First-principles data

| Formula | Space group | Case | Theory | Remark | Result |
|---|---|---|---|---|---|
| InP | - | N substitutional on P, electrically neutral | PBEsol (partly with r2SCAN force constants) + T-matrix and Boltzmann transport | the same calculation in r2SCAN missed its lab check | defect density threshold for 10% suppression of κph at T = 300 K 1.5e+19 cm^-3; defect density threshold for 50% suppression of κph at T = 300 K 2.6e+20 cm^-3 |
| Gd/Nb co-substituted Pca2₁ Hf0.5Zr0.5O2 (Gd on 12.5% of cation sites, Nb on 12.5% of cation sites) | - | zero stress, single Hf12Zr12Gd4Nb4O64 SQS, single domain, axis 1 ∥ long axis, axis 3 ∥ P (fluorite reference) | r2SCAN | not checked against measurements; uncertain, as one strain is very soft | piezoelectric modulus d33 -3.0 pm/V; piezoelectric modulus d31 -9.4 pm/V; piezoelectric modulus d32 -2.8 pm/V; piezoelectric modulus d15 -6.1 pm/V; piezoelectric modulus d24 10.1 pm/V |
| amorphous InGaO_x (In/Ga = 2/1) | - | O atom (bonded to 3 In and 1 Ga; 2.41 Å from the defect) at interstitial H (charge -1; as H on metal; nearest metals In at 1.8 Å, In at 2.2 Å, Ga at 2.3 Å, In at 2.6 Å and Ga at 3.5 Å) | r2SCAN | not checked against measurements; a learned potential made the glass; usually not the lowest form at this charge; without the cell's charged background, about 0.2 eV higher per unit of positive charge; with the core hole its sign may differ | initial-state O 1s binding energy relative to the average for oxygen in the defect-free film 0.20 eV; initial-state ΔBE(O 1s) vs. the same atom without the defect -0.10 eV |
| amorphous SiO2 with 4.1 OH per nm² | - | reaction O-H* + Ru(acac)2(CO)2 → O-Ru(acac)(CO)2* + Hacac (Ru(acac)2(CO)2 = bis(acetylacetonato)dicarbonylruthenium) at a full inhibitor layer of (dimethylamino)trimethylsilane (bound by SiMe3(NMe2) + H* → SiC3H9* + C2H7N; 2.8 per nm²), less one molecule per cell,, 1.45 nm² cell, gas at 10 Pa | transition-state theory on r2SCAN+rVV10 | not checked against measurements; one patch of a glass that a learned potential made; the slab has a lower form; with estimated vibrations | Arrhenius activation energy for desorption of the gaseous product at 250 °C 0.78 eV; lg(A/s⁻¹), desorption of the gaseous product, T = 250 °C 18.9; 250 °C desorption rate constant of the gaseous product, as log10(k/s⁻¹) 11.3 |
| pristine Cu(111) | - | reaction SiMe2(tBu)(NMe2) → SiMe2(tBu)* + NMe2* (SiMe2(tBu)(NMe2) = (tert-butyl)(dimethylamino)dimethylsilane), simulation cell cross-section 0.88 nm² | rev-vdW-DF2//r2SCAN+rVV10 | not checked against measurements | reaction energy from the separated reactants to the adsorbed products -0.04 eV |
| Ir(111)-supported Cu5 cluster | - | adsorbed without reacting with the surface | r2SCAN+rVV10 | this method missed its lab check | energy of the heaped or upright form less the flat-lying form 0.92 eV |
| TiSi2 | Fddd | free-standing wire, 0.95 nm across and running along [100],, axes chosen so that a < b < c, 24-atom Ti8Si16 repeat unit | r2SCAN | this method missed its lab check on elements' work functions; partly reconstructed from the ideal cut; magnetic here, unlike the bulk, perhaps spuriously | Φ 4.10 eV |
| orthorhombic NiSi | Pnma | Mn–vacancy complex (Mn_Ni–V_Ni), minimum-energy geometry along the jump path | RPBE | a rival form or path lies close; not checked against measurements | algebraically smallest eigenvalue of Pij, the elastic dipole tensor (positive if the crystal expands) -7.3 eV; median of the three elastic dipole tensor eigenvalues (positive when the crystal tends to expand) -4.0 eV; elastic dipole tensor, max. principal value (> 0 for expansion) -1.1 eV |
| monoclinic ZrO2 | - | F interstitial, net spin moment: 1 μB for charge 0, 0 μB for charge -1, metastable defect configuration for charge 0 | r2SCAN | from an extrapolated curve; such values missed their lab check | E(q = 0, Req of q = -1) − E(q = 0, Req of q = 0) 1.19 eV; Huang-Rhys parameter for charge state 0, from the relaxed geometry of charge state -1 30 |
| addition MoO2Br2(g) + HCl(g) → MoO(OH)Br2Cl(g) | - | - | ωB97M-V//ωB97X-D3(BJ) | not checked against measurements; part of the path wasn't followed, so the barrier may be higher | enthalpy barrier at 298 K with respect to the free reactants on the singlet potential energy surface 64.2 kJ mol⁻¹ |
| bare m-WO3(001) surface | - | ordered monolayer of the phosphonic acid C6H7O3P (R-PO(OH)2 → RPO3H* + H*, R = phenyl, H* on a surface anion), surface density 1.84 molecules per nm², 1 in each cell | rev-vdW-DF2 | this kind of calculation missed its lab check; protons moved, so the layer isn't quite the equation's product | coating thickness t (highest atom of the surface before coating to highest atom of the monolayer, H ignored) 3.4 Å |
| β-ZrF4 (100) surface | - | reaction Zr* + 4 F* + H(Me2amd)(g) → Zr vacancy + ZrF3(Me2amd)(g) + HF(g) (Me2amd = N,N'-dimethylacetamidinate) at a top Zr atom (originally bonded to 6 F), 1.54 nm^2 surface supercell | RPBE//r2SCAN+rVV10 | r2SCAN+rVV10 missed its lab check on which materials etch | overall energy of reaction per atom etched 1.21 eV |